Simulation summary

* yttrium silver telluride YAgTe₂ (P3̄m1): r2SCAN+D3(BJ)-ATM lowest optical phonon at the zone centre (negative if imaginary) 50.84 cm⁻¹, mean electronic relative permittivity 11.24, long-wavelength refractive index (mean over directions) 3.353
* potassium lanthanum thallium iodide KLaTl₂I₆ (R3): PBEsol elastic constant C13 9.42 GPa, elastic constant C33 10.99 GPa, elastic constant C44 3.60 GPa, Poisson's ratio (Hill average) 0.400, longitudinal speed of sound in a polycrystal 1.752 km/s, transverse speed of sound in a polycrystal 0.714 km/s
* Fr₂PIBr₄ (I4mm): PBE0 bulk modulus 8 GPa
* ordered MgAl₂.₅In₀.₅ (C222): r2SCAN volume 18.4 Å³ per atom
* hafnium zirconium phosphide Hf₂Zr₂P (P3̄m1): HSE06 calculated band gap 0.00 eV
* copper silicide Cu₇Si (Fm3̄m), -0.5% uniaxial strain along [110]: HSE06 volume 11.9 Å³ per atom
* cristobalite-type PNO (I2₁2₁2₁): PBEsol volume 12.6 Å³ per atom
* Ba₂Au₃Ga intermetallic (Pmm2): OFR2 calculated band gap 0.00 eV